hydrogen interstitial (H_i) in the vicinity of the interface between HfO2/SiO2 and Si0.75Ge0.25(001) coherently strained to silicon, 0.7 Å into the amorphous SiO2 from interface 4, the lower (001) face of Si0.75Ge0.25 against SiO2, bonded to 1 O at charge +1, bonded to 1 Si at charge -1 by r²SCAN (remark: one site in one model; shallow levels aren't counted; its depth differs with its charge) => q (E_VBM ≤ E_F ≤ E_CBM, Si0.75Ge0.25) -1 e
an O dangling bond (backed by one Si) near the interface of SiO2 on Si0.75Ge0.25(110) strained to Si, 5.8 Å into the amorphous SiO2 from interface 1 by TASK (remark: one site in one model; shallow levels aren't counted) => q (E_VBM ≤ E_F ≤ E_CBM, Si0.75Ge0.25) -1 e